r2SCAN ΔSCF predicts that an O atom (neighbours Ga at 1.86 Å (which has 4 O), Zn at 2.03 Å (5 O), Zn at 2.05 Å (4 O), In at 2.21 Å (5 O); 2.35 Å from the defect) at interstitial H (charge -1; as H on metal; nearest metals Zn at 1.7 Å, In at 1.8 Å, Zn at 2.8 Å, In at 2.8 Å and Ga at 2.9 Å) in InGaZnO4 (amorphous) (remark: not checked against measurements; a learned potential made the glass; usually not the lowest form at this charge; without the cell's charged background, about 0.2 eV higher per unit of positive charge) has a XPS chemical shift ΔE_b of the O 1s level relative to its mean in the defect-free film of 0.21 eV. HSE06 ΔSCF on r2SCAN geometries predicts that an O atom (of a hydroxyl; neighbours Zn at 1.93 Å (which has 4 O), In at 2.13 Å (6 O), In at 2.29 Å (5 O); H at 1.044 Å; 1.04 Å from the defect) at interstitial H (charge -1; as a hydroxyl; nearest metals Zn at 2.3 Å, Ga at 2.4 Å, Ga at 2.4 Å, In at 2.8 Å and In at 2.9 Å) in In-Ga-Zn oxide (amorphous, 2:2:1 metal atomic ratio) (remark: a learned potential made the glass; it may ionize in a larger cell; metals trap two of the electrons, and in HSE06 such forms are almost never as stable as charge +1; without the cell's charged background, about 0.2 eV higher per unit of positive charge) has a XPS chemical shift ΔE_b of the O 1s level relative to its mean in the defect-free film of 0.01 eV. r2SCAN ΔSCF gives the complex formed by indium substituting for zinc and an oxygen vacancy in wurtzite zinc(II) oxide (P63mc, No. 186) (charge +1, atom: O with 3 Zn at 1.99 to 2.00 Å and 1 In at 2.13 Å, 2.1 Å from the defect) (remark: such values missed their lab check) a ΔBE(O 1s) vs. defect-free bulk of 0.42 eV, an initial-state term of ΔE_B(O 1s) (defective minus perfect crystal) of 0.58 eV and a core-hole screening component of the oxygen 1s XPS chemical shift vs. the defect-free crystal of -0.16 eV. HSE06 ΔSCF predicts that an O atom (bonded to 1 H at 1.01 Å and 2 Si at 1.76 to 1.77 Å; 3.2 Å from the defect's centre; 0.9 Å into the amorphous SiO2 from the interface at the Si face (0001) of 4H-SiC) at a regular C-C bond (charge +2; 1.2 Å into the 4H-SiC from the interface at the Si face (0001) of 4H-SiC) in a stack of model 4 of SiO2 on polar 4H-SiC surfaces (remark: atoms' shifts narrowly missed their lab check; one small model of the interface; a bond of the stack has broken) has an O 1s chemical shift from the average binding energy in the bulk-like region of the amorphous SiO2 in the absence of the defect of 2.61 eV. PBEsol ΔSCF on r2SCAN+rVV10 geometries predicts that an O atom (in Cl4HMoO; bonded to H and Mo; donating an H bond to O) of the adsorbed product of the step O-H* + MoOCl4 → O-MoCl4(OH)* on silanol-terminated SiO2 (α-cristobalite, (101) face) with 4.9 single ≡Si–OH sites per nm² (surface coverage 0.61 nm⁻²) (remark: not checked against measurements; the product may have lower forms) has an O 1s core-electron binding energy shift (ΔCEBE) relative to O bound to Mo in an isolated MoOCl4 molecule of -1.43 eV. PBEsol ΔSCF on HSE06 geometries gives an O atom (bonded to 3 Al at 1.81 to 1.83 Å; 2.4 Å from the defect's centre; 3.9 Å into the amorphous Al2O3 from the interface) at an O vacancy (charge 0; 5.2 Å into the amorphous Al2O3 from the interface) in a stack of amorphous ZrO2 on amorphous Al2O3 (remark: atoms' shifts narrowly missed their lab check; one small model of the interface) a change in the same atom's O 1s binding energy on introducing the defect of 0.20 eV, an O 1s initial-state shift referenced to the same atom without the defect of 0.41 eV and a core-hole screening contribution to the O 1s shift with respect to the same atom in the absence of the defect of -0.21 eV. r2SCAN ΔSCF predicts that an O atom (neighbours Zn at 1.88 Å (which has 4 O), Zn at 1.95 Å (5 O), In at 2.10 Å (5 O); 2.62 Å from the defect) at interstitial H (charge -1; as H on metal; nearest metals In at 1.8 Å, In at 2.5 Å, In at 2.9 Å, Zn at 3.3 Å and Zn at 3.5 Å) in In-Ga-Zn oxide (amorphous, 4:1:1 metal atomic ratio) (remark: not checked against measurements; a learned potential made the glass; usually not the lowest form at this charge; includes a lasting rearrangement of the glass; without the cell's charged background, about 0.2 eV higher per unit of positive charge) has a XPS chemical shift ΔE_b of the O 1s level relative to its mean in the defect-free film of -0.51 eV. HSE06 ΔSCF on r2SCAN geometries gives the complex formed by an interstitial hydrogen atom and the oxygen self-interstitial in c-indium(III) oxide (charge +1, atom: O with 1 H at 1.03 Å, 4 In at 2.23 to 2.41 Å and 1 O at 2.42 Å, 1.0 Å from the defect) (remark: such values missed their lab check) a ΔBE(O 1s) vs. defect-free bulk of 1.81 eV.